According to B2GP-PLYP-D3(BJ)//ωB97X-D3(BJ), the gas-phase ion-pair formation e⁻ + GaH2(NMe3) → GaH2⁻ + NMe3⁺ + e⁻ (remark: not checked against measurements) has a thermochemical reaction threshold ΔE(0 K) of 7.61 eV.
At the r2SCAN-D4//ωB97X-D3(BJ) level, the gas-phase dissociative ionization e⁻ + Ga(NEtMe)3 → Ga(NEtMe)2 + NEtMe⁺ (rearranged) + 2 e⁻ (remark: not checked against measurements) shows a thermochemical reaction threshold ΔE(0 K) of 8.17 eV.
At the PBE0-D3(BJ)//ωB97X-D3(BJ) level, the gas-phase ion-pair formation e⁻ + VCl3(OEt) → VCl2(OEt)⁺ + Cl⁻ + e⁻ (remark: not checked against measurements) shows a thermochemical reaction threshold ΔE(0 K) of 7.98 eV.
At the r2SCAN-D4//ωB97X-D3(BJ) level, the gas-phase dissociative ionization e⁻ + RuCpH(CO) → RuH(CO)⁺ + Cp + 2 e⁻ (remark: not checked against measurements) shows a thermochemical reaction threshold ΔE(0 K) of 11.80 eV.
At the ωB97M-V//ωB97X-D3(BJ) level, the gas-phase ion-pair formation e⁻ + HfCp2Cl → HfCp2⁺ + Cl⁻ + e⁻ (remark: not checked against measurements) shows a thermochemical reaction threshold ΔE(0 K) of 7.15 eV.
According to PBE0-D3(BJ)//ωB97X-D3(BJ), the gas-phase dissociative electron attachment e⁻ + Ru(C4H6)(CO)3 → Ru(C4H6)(CO)2⁻ + CO (ligand: butadiene) (remark: not checked against measurements) has a thermochemical reaction threshold ΔE(0 K) of 0.51 eV.
According to PBE0-D3(BJ)//ωB97X-D3(BJ), the gas-phase dissociative ionization e⁻ + Hf(NEtMe) → Hf + NEtMe⁺ (rearranged) + 2 e⁻ (remark: not checked against measurements; an atom's spin-orbit lowering may be too small) has a thermochemical reaction threshold ΔE(0 K) of 9.12 eV.
At the PBE0-D3(BJ)//ωB97X-D3(BJ) level, the gas-phase dissociative electron attachment e⁻ + HfH(NMe2)2 → Hf(NMe2)2 + H⁻ (remark: not checked against measurements) shows a thermochemical reaction threshold ΔE(0 K) of 2.46 eV.
At the PBE0-D3(BJ)//ωB97X-D3(BJ) level, the gas-phase EI fragmentation pathway Fe(CO)₂(NO)₂ + e⁻ → [Fe(CO)(NO)₂]⁺ + CO + 2e⁻ (remark: not checked against measurements) shows a thermochemical reaction threshold ΔE(0 K) of 8.89 eV.
At the B2GP-PLYP-D3(BJ)//ωB97X-D3(BJ) level, the gas-phase dissociative ionization e⁻ + Li(Me-amd) → Li + Me-amd⁺ (rearranged) + 2 e⁻ (Me-amd: N,N'-dimethylacetamidinato) (remark: not checked against measurements) shows a thermochemical reaction threshold ΔE(0 K) of 11.93 eV.
At the ωB97M-V//ωB97X-D3(BJ) level, the gas-phase dissociative ionization e⁻ + BMe(OtBu) → B(OtBu)⁺ (as loosely held pieces) + CH3 + 2 e⁻ (remark: not checked against measurements) shows a thermochemical reaction threshold ΔE(0 K) of 10.48 eV.
According to r2SCAN-D4//ωB97X-D3(BJ), the gas-phase reaction e + Pt(OAc) → Pt⁺ + OAc + 2e (remark: not checked against measurements; includes a large, rough spin-orbit shift) has a thermochemical reaction threshold ΔE(0 K) of 12.10 eV.